Calculated properties

PBEsol run on AuNi in R3̄m, cell parameters taken from PdAu finished: magnetic moment = 0.27 μB per atom
PBEsol run on CoFe₂Cu₃ in Pm finished: magnetic moment = 1.08 μB per atom
HSE06 run on alpha-VSr₂O₄, (100) in-plane biaxial strain of -1.5%, no out-of-plane cell relaxation finished: magnetic moment = 0.14 μB per atom
PBEsol run on CoGdC₂ in Cc finished: magnetic moment = 1.75 μB per atom
CAM-B3LYP run on AsNi₂GaO₆ in R3 finished: magnetic moment = 0.00 μB per atom
PBEsol+SOC run on SmKSe₂ in R3̄m, cell parameters taken from KSmTe₂ finished: magnetic moment = 1.24 μB per atom
LDA run on OsS₂I₁₂ in C2/m finished: magnetic moment = 0.11 μB per atom
LDA run on MnO₂ in Pnnm, (001) in-plane biaxial strain of +1.5%, no out-of-plane cell relaxation finished: magnetic moment = 0.00 μB per atom
LDA+U run on 1T-Gd₂CCl₂ in P3̄m1 finished: magnetic moment = 2.80 μB per atom
HSE06 run on Ni₅USi₃ in P4/mmm finished: magnetic moment = 0.39 μB per atom
LDA run on Rb2MnF4 in Fmmm finished: magnetic moment = 0.00 μB per atom
rev-vdW-DF2 run on AlNiCl₆ in C2/m finished: magnetic moment = 0.12 μB per atom
r2SCAN+rVV10 run on V4Nb2MoWSe16 in Amm2 finished: magnetic moment = 0.17 μB per atom
v2-sregTM run on Co₇Ti in P6̄m2 (remark: doubtful) finished: magnetic moment = 1.09 μB per atom
LAK run on HfZr3Co4Ni4In4 in P-43m finished: magnetic moment = 0.50 μB per atom
r2SCAN run on Co₆RhRu₃ in P3m1, ε_[11̄00] = +1.5%, uniaxial (remark: doubtful) finished: magnetic moment = 1.06 μB per atom